{"formula": "Tc2Np", "sg": "R-3m", "xc": "r2SCAN", "volume [Å^3/atom]": 18.1}
{"formula": "Th2O2NH", "sg": "P-4m2", "xc": "r2SCAN", "formation energy from the elements [eV/atom]": -2.82}